Simulation summary

Task: estimate the r2SCAN on r2SCAN+rVV10 geometries result for a surface O atom (bonded to Si, and to Ta of the adsorbate; 0.3 Å below the adsorbate-free surface's top heavy atom) beside the adsorbed product of the step Ta-O-H* + Hf(NMe2)4 → Ta-O-Hf(NMe2)3* + HNMe2 (earlier: TaCl5 binds at O-H and loses Cl as HCl, then H2O replaces the grafted group's Cl with OH, releasing HCl (four times)) on hydroxylated α-cristobalite SiO2(101) (single silanols, 4.9 OH/nm²) (coverage 0.61 × 10¹⁴ cm⁻²) (remark: the product may have lower forms).
Answer: Bader charge of O (ground state) -1.45 e and Bader charge of O (with the core hole, counting its charge) -0.83 e

Q: What does DFT (r2SCAN) give for N(O)–C(O) in monoclinic HfO2 (charge state +3, at the O site coordinated by 3 Hf at 2.04–2.14 Å)?
A: The Bader charge of O (one atom 3.7 Å from the defect's centre) is -1.32 e and the Bader charge of O (one atom 3.9 Å from the defect's centre) is -1.32 e.

Task: estimate the r2SCAN on r2SCAN+rVV10 geometries result for a surface O atom (bonded to 3 Al, and to Mo of the adsorbate; 0.2 Å below the adsorbate-free surface's top heavy atom) beside the adsorbed product of the step MoF6 → MoF5* + F* on clean α-Al2O3(0001) (coverage 0.73 × 10¹⁴ cm⁻²) (remark: the product may have lower forms; less sure, as electrons probably drifted into a level that the hole pulls down).
Answer: Bader charge of O (with the core hole, counting its charge) -0.90 e